DFT results

formula  functional  remark  reaction energy (each species adsorbed separately) [eV]
decomposition of surface-bound NHNH to 2 surface-bound NH fragments on the Mo(111) facet  rev-vdW-DF2  not checked against measurements  -2.08
bond scission step Si(CH3)3(OC(CF3)(CHC(CF3)(O)))(ad) → Si(CH3)2(OC(CF3)(CHC(CF3)(O)))(ad) + CH3(ad) at the (0001) face of Ru  RPBE//rev-vdW-DF2  not checked against measurements  -0.28